{"compound": "4H-SiC", "system": "Al–F defect pair (AlSi–FC), 4H polytype, charge +1, spin 1/2, on the hexagonal site of Si and the quasi-cubic site of C, about Cs symmetry, nucleus: Si with 4 C at 1.84 to 1.90 Å, 3.15 Å from the atom with the most spin", "method": "HSE", "remark": "this charge is never the stable one; the isotropic part lacks core polarization", "isotropic ²⁹Si hyperfine coupling a [MHz]": -94.4, "axial ²⁹Si hyperfine coupling b (A∥ = a + 2b) [MHz]": -1.59}
{"compound": "clean monoclinic HfO2(-111) surface", "system": "Ge atom (in Cl3Ge; bonded to 3 Cl, and to O of the surface) of reacted GeCl4 (split into Cl3Ge (on Hf and O) and Cl (on Hf)), coverage 0.76 per nm²", "method": "HSE06 ΔSCF on r2SCAN+rVV10 geometries", "remark": "its lab check passed, but had no case like this; a 3p hole stands in for the 3d one; other products may be lower; less sure, as electrons probably drifted into a level that the hole pulls down", "core-level Ge 3d5/2 binding energy (from the vacuum level of the adsorbate-free surface, calibrated to one measured line) [eV]": 38.43}
{"compound": "F-modified MgO(100) (O → 2 F, 11.4 per nm²), initially bare", "system": "recoil ejection of MgF4 from the surface, kick along the outward normal to the group MgF4 as a whole with ligands that it shared with its neighbours, which has 1 Mg-F and 7 F-Mg bonds to the surface and whose Mg lies 0.45 Å below the highest atom, 1.41 nm² cell at 0 K", "method": "HSE06 on r2SCAN geometries", "remark": "not checked against measurements; may be of another electronic state than r2SCAN's", "frozen-atom removal energy (to take neutral MgF4 far away with every atom frozen) [eV]": 18.63}
{"compound": "aqueous conversion of [Co(C6H8N3O2)(H2O)3]⁺ (octahedral, quartet, ligand bound by 1 amine N, 1 carboxyl O and 1 ring N, protonated at ring N) to [Co(C6H8N3O2)(H2O)4]⁺ (octahedral, quartet, ligand bound by 1 amine N and 1 ring N, protonated at ring N)", "system": "balanced by liquid water; ligand, in any protonation state: L-histidinate", "method": "r2SCAN-D4/SMD//B3LYP-D4 with no outer waters", "remark": "not checked against measurements", "standard Gibbs energy change at 25 °C [kJ/mol]": 19.7}
{"compound": "bare Re(0001)", "system": "ordered monolayer of the carboxylic acid C13H26O2 (R-COOH → RCOO* + ½ H2, R = dodecyl), 3.81 molecules per nm², 1 per cell", "method": "BEEF-vdW on rev-vdW-DF2 geometries", "remark": "this kind of calculation missed its lab check; such changes were mostly too negative", "change in work function on coating [eV]": -1.54}
{"compound": "the gas-phase oxidative addition NbCp(CO)3 + SiH2Cl2 → Nb(SiH2Cl)CpCl(CO)3", "method": "ωB97X-D3(BJ)", "activation entropy at 298 K and 1 bar (from separated reactants, singlet path) [J/(mol K)]": -193.8, "zero-point contribution to the activation enthalpy (from separated reactants, singlet path) [kJ/mol]": 5.0}
{"compound": "gas-phase dissociative electron attachment e⁻ + Hf(NHMe)(NMe2)3 → Hf(NHMe)(NMe2)2⁻ + NMe2", "method": "ωB97M-V//ωB97X-D3(BJ)", "remark": "not checked against measurements", "thermochemical threshold energy at 0 K [eV]": 3.95}
{"compound": "Ga2O3 in non-crystalline form", "system": "one triplet O2 molecule, at one cell's lowest site, centred 2.08 Å from the nearest atom of the undisturbed glass, closest contact O to O 2.57 Å", "method": "rev-vdW-DF2 on r2SCAN+rVV10 geometries", "remark": "not checked against measurements; a learned potential made the glass; the search can miss sites where the gas takes an electron or reacts", "solution energy (from the free gas, negative if bound) [eV]": 0.93}